First-principles data

| formula | symmetry | system | functional | remark | result |
|---|---|---|---|---|---|
| monoclinic HfO2 | P21/c | C on O's site next to Lu on Hf's site, charge 0, spin 1/2, on the O site with 3 Hf at a mean 2.08 Å, about C1 symmetry, nucleus: O with 3 Hf at 2.04 to 2.13 Å, 2.72 Å from the atom with the most spin | DD-PBE0 on HSE06 geometries | the sign means little, as η is near 1 | quadrupole coupling eQVzz/h of ¹⁷O -0.74 MHz |
| reaction Ir(EtCp)(chd)* → Ir(cyclo[CH2CHCHCHCHCH])(EtCp)* + H* on Ir(211) precovered with 1.6 (EtCp) per nm² | - | 1.82 nm² cell, chd: 1,3-cyclohexadiene | harmonic transition-state theory on RPBE//rev-vdW-DF2 | an adsorbate's ring lies on the surface, and has nearly left its metal; may be too fast, as any rise to the separated fragments isn't counted; the reactant is unbound in this method, so this means little | log10 of the forward rate constant in s⁻¹ (200 °C) 7.9; log10 of the forward rate constant in s⁻¹ (300 °C) 8.8; log10 of the forward rate constant in s⁻¹ (400 °C) 9.4 |